Simulation summary

Q: What does r²SCAN+D3(BJ) give for a sheet of SiSe (Cmc21) (3 layers)?
A: The VBM depth below vacuum is 4.89 eV.

Task: estimate the optB86b-vdW result for a (001)-oriented slab of ordered Cd$_{0.5}$Hg$_{0.5}$Te (about 12 Å thick (on the ordered crystal's own axes), with Se for the outermost Te).
Answer: VBM depth below vacuum 5.02 eV